DFT results

Task: estimate the mBEEF result for a Lu-for-Sc substitution (LuSc) (8-fold site) in Sc3PtNi2 (P4/mmm) (on 1 of 12 sublattice sites) (remark: doubtful: it includes the strain energy of another functional's geometry).
Answer: substitutional energy 0.1 eV

Task: estimate the HSE06 hybrid DFT result for a Rh-for-Co substitution (RhCo) in TaIrCo4 (F-43m) (on 1 of 16 sublattice sites) (remark: doubtful: it includes the strain energy of another functional's geometry).
Answer: substitutional energy -0.5 eV

Q: What does MS0 give for Hf substituting for Nb (next to 2 C and 4 N) in TiNb3C2N2 (I4/mmm) (1 in 12) (remark: doubtful: it includes the strain energy of another functional's geometry)?
A: The substitutional energy is -1.5 eV.

Q: What does r2SCAN+rVV10 give for a Zn-for-Ga substitution (ZnGa) in CuHg2GaSe4 (I-4) (on 1 of 5 sublattice sites)?
A: The substitutional energy is 0.4 eV.

Task: estimate the DFT (PBEsol) result for a S-for-C substitution (SC) (site 1 of 4) in Si2C (Cm) (on 1 of 12 sublattice sites).
Answer: substitutional energy 1.2 eV

Task: estimate the HSE06 hybrid DFT result for a Ga-for-Si substitution (GaSi) in MgCu2SiS4 (I-42m) (on 1 of 4 sublattice sites) (remark: doubtful: it includes the strain energy of another functional's geometry).
Answer: substitutional energy 1.0 eV

Q: What does HSE06 hybrid DFT give for a Mn-for-Ni substitution (MnNi) in Ti4NiC2 (Cmcm) (on 1 of 6 sublattice sites)?
A: The substitutional energy is 2.7 eV.

Q: What does rev-vdW-DF2 give for a Si-for-Ge substitution (SiGe) in chalcopyrite ZnGeAs2 (I-42d) (on 1 of 10 sublattice sites) (remark: doubtful: it includes the strain energy of another functional's geometry)?
A: The substitutional energy is -0.1 eV.

Task: estimate the r2SCAN meta-GGA result for Ga substituting for In in TiAl3-type Pd3In (I4/mmm) (1 in 8).
Answer: substitutional energy 0.2 eV

Task: estimate the optPBE-vdW result for an Ir-for-Co substitution (IrCo) in Sc4CoAl3 (P4/mmm) (on 1 of 4 sublattice sites).
Answer: substitutional energy -1.5 eV

Q: What does DFT (PBEsol) give for a B-for-C substitution (BC) in antiperovskite Y3AlC (on 1 of 8 sublattice sites)?
A: The substitutional energy is 1.6 eV.

Task: estimate the optB88-vdW result for a Hf-for-Ca substitution (HfCa) in CaCuPtGe2 (I-4m2) (on 1 of 5 sublattice sites) (remark: doubtful: it includes the strain energy of another functional's geometry).
Answer: substitutional energy 1.7 eV

Task: estimate the r2SCAN meta-GGA result for Ca substituting for Mg (site 3 of 3) in Mg9In4 (I4/m) (1 in 27).
Answer: substitutional energy -0.3 eV

Task: estimate the DFT-LDA result for a Sb-for-Co substitution (SbCo) in fluorite-type CoSi2 (Fm-3m) (on 1 of 8 sublattice sites) (remark: doubtful: it includes the strain energy of another functional's geometry).
Answer: substitutional energy 4.5 eV

Q: What does DFT (PBEsol) give for a Sc-for-Ca substitution (ScCa) in Ca2NbNi3As4 (C222) (on 1 of 6 sublattice sites)?
A: The substitutional energy is 0.3 eV.

Task: estimate the SOGGA result for a Ge-for-Sn substitution (GeSn) in Ag3SnSe3 (R-3) (on 1 of 4 sublattice sites) (remark: doubtful: it includes the strain energy of another functional's geometry).
Answer: substitutional energy 0.7 eV